Calculated properties

We ran rVV10 on trigonal Pb2P2Te5 (space group P-3m1) and found that its elastic constant C44 is 38.50 GPa and its Poisson's ratio (Voigt–Reuss–Hill average) is 0.249.